Computed values

NbB$_2$ [P6/mmm], one H atom captured by the Nb monovacancy, H next to 1 B / DFT-r2SCAN (remark: the real crystal is probably full of vacancies, unlike this ideal one) / d$_{min}$(H-B): 1.34 Å / distance from H to the nearest occupied ideal B lattice site: 1.39 Å / shortest H–V_Nb distance: 1.5 Å